Computed values

| Crystal | Space group | Theory | Result |
|---|---|---|---|
| Cs2HgTe2Tl2 | C2/m, #12 | r²SCAN+rVV10 | energy separation between the two highest valence bands 0.49 eV |
| Al3Ti4V | Pmma, #51 | r2SCAN | titanium 3d density of states at the Fermi energy per eV per titanium atom 0.68; vanadium 3d density of states at the Fermi energy per eV per vanadium atom 0.47; aluminum 3p density of states at the Fermi energy per eV per aluminum atom 0.16 |
| YNiAs | P63/mmc | HSE06 | calculated VBM–CBM gap 0.00 eV |
| Al2IrLa | Cmcm, #63 | r2SCAN | cell volume per atom 20.9 Å³ per atom |